Computed values

Calculations on Zn_Hf near the a-HfO2/a-InGaZnO4 interface (within a-HfO2, 0.5 Å beyond interface 2, first shell of 8 O) with DFT-HSE06 (remark: one site in one model; a metastable level; includes a wider rearrangement of the stack; involves a charge at which the stack's own anions bond to each other; not converged with the cell's size; this method missed its lab check; includes rebonding) yield an E − EV of amorphous InGaZnO4 for the vertical +1 → 0 transition of 3.07 eV, a lattice relaxation energy following the vertical +1 → 0 transition of 1.78 eV, an E − EV of amorphous InGaZnO4 for the vertical 0 → +1 transition of 0.33 eV, a lattice relaxation energy following the vertical 0 → +1 transition of 0.96 eV and a mass-weighted atomic displacement on charge capture or emission, ΔQ (+1/0) of 28.1 amu^½ Å.
Calculations on interstitial O near the a-Al2O3/a-InGaZnO4 interface (in a-InGaZnO4, 3.0 Å from interface 2, bonded to 1 In, 1 O and 1 Zn for q = 0, to 1 Al, 2 In and 1 Zn for q = -2) with DFT-HSE06 (remark: one site in one model; a metastable level; includes a wider rearrangement of the stack; not converged with the cell's size; its depth differs with its charge; this method missed its lab check; includes rebonding) yield an E − EV of amorphous InGaZnO4 for the vertical -1 → -2 transition of 3.02 eV, a lattice relaxation energy following the vertical -1 → -2 transition of 1.93 eV and a mass-weighted atomic displacement on charge capture or emission, ΔQ (-1/-2) of 8.7 amu^½ Å.
With DFT-HSE06, we obtain for N_O near the a-SiO2/a-InGaZnO4 interface (mixed In/Si/Zn coordination (1/1/1), 0.3 Å inside a-SiO2 from interface 1) (remark: one site in one model; a metastable level; a nearby site is lower; a lower state of another sort isn't counted; includes a wider rearrangement of the stack; not converged with the cell's size; an unsure charge correction; its depth differs with its charge; this method missed its lab check; includes rebonding) an E − EV of amorphous InGaZnO4 for the vertical +4 → +5 transition of 0.19 eV, a lattice relaxation energy following the vertical +4 → +5 transition of 2.10 eV and a mass-weighted atomic displacement on charge capture or emission, ΔQ (+5/+4) of 7.1 amu^½ Å.